{"formula": "reaction of adsorbed MoOCl₃ with adsorbed Si(CH₃)₃ to form adsorbed MoOCl₂ and SiCl(CH₃)₃ on Mo(110)", "xc": "harmonic transition-state theory on r2SCAN+rVV10//rev-vdW-DF2", "remark": "the same calculation in rev-vdW-DF2 missed its lab check on barriers; only an estimate, as no saddle converged", "log10 of the forward rate constant in site⁻¹ s⁻¹ at 200 °C and unit coverages": -8.8, "log10 of the forward rate constant in site⁻¹ s⁻¹ at 300 °C and unit coverages": -5.1, "log10 of the forward rate constant in site⁻¹ s⁻¹ at 400 °C and unit coverages": -2.5, "300 °C reverse rate constant per site at unit coverages, log10(k/s⁻¹)": 6.8}
{"formula": "surface reaction RuH(ads) → Ru(ads) + H(ads) on Ru(0001)", "xc": "harmonic transition-state theory on RPBE//rev-vdW-DF2", "lg(k_fwd/s⁻¹) at 200 °C": 11.7, "lg(k_fwd/s⁻¹) at 300 °C": 12.0, "lg(k_fwd/s⁻¹) at 400 °C": 12.2, "300 °C reverse rate constant per site at unit coverages, log10(k/s⁻¹)": 10.3}